| compound | space group | case | method | work function [eV] |
|---|---|---|---|---|
| Mn2Co3Al | Cmmm | (010) surface, 11.9 Å film | HSE06 | 4.13 |
| (11-20) trigonal Nb2W3Mo4 surface | #164 | 8.9 Å thick | r2SCAN+SOC | 4.58 |